| formula | space group | theory | shear modulus μ [GPa] | elastic modulus [GPa] |
|---|---|---|---|---|
| PdRu11O48 | C2 | r²SCAN+rVV10 | 12 | 28 |
| NiAlW2O8 | P1 | r²SCAN+U | 96 | 249 |
| PrMg2Ni7Al2 | R-3m | r²SCAN | 65 | 165 |
| Mg$_3$Au$_6$In | P2$_1$/m | GGA-PBEsol | 25 | 71 |
| Pt$_4$Si | Cmmm | r²SCAN | 69 | 190 |
| BaEuF5 | C2/c | r²SCAN | 29 | 76 |
| Cu$_2$CdO$_4$ | I4$_1$/a | r²SCAN+U | 56 | 148 |
| Hf36SnSi17C18 | P-6m2 | GGA-PBEsol | 116 | 285 |
| KCr3S5 | C2/m | r²SCAN+rVV10 | 40 | 98 |
| double perovskite Ba2MgUO6 | - | r²SCAN | 62 | 158 |
| Cu2MgSiS4 | I-42m | r²SCAN | 32 | 86 |
| CdNi7Ge12O32 | Cm | r²SCAN+U | 72 | 188 |
| Na$_6$MgTi$_3$Si$_2$O$_8$(PO$_4$)$_4$ | P1 | r²SCAN | 58 | 145 |
| β-SrGe(PO$_4$)$_2$ | - | r²SCAN | 60 | 147 |
| Ba$_3$VO$_6$ | Cmc2$_1$ | r²SCAN+U | 19 | 50 |
| BaSr$_3$Sn$_4$O$_{12}$ | Pm | r²SCAN | 81 | 208 |
| Y$_2$Co$_3$Si | R$\bar{3}$m | GGA-PBEsol | 54 | 143 |
| TiPt6Ga | P4/mmm | r²SCAN | 91 | 242 |
| PuCo$_2$B$_2$ | I4/mmm | r²SCAN | 95 | 233 |
| Cs$_3$ZnBr$_5$ | I4/mcm | r²SCAN+rVV10 | 8 | 21 |
| CaC$_2$S$_2$O$_6$F$_6$ (calcium triflate) | R$\bar{3}$ | r²SCAN+rVV10 | 6 | 15 |
| Ca$_2$VO$_3$ | P$\bar{3}$m1 | r²SCAN+U | 93 | 227 |
| Sr$_{24}$Hf$_3$TcO$_{32}$ | Pm$\bar{3}$m | r²SCAN | 58 | 145 |
| Rh3CuAl2 | P-3m1 | r²SCAN | 103 | 266 |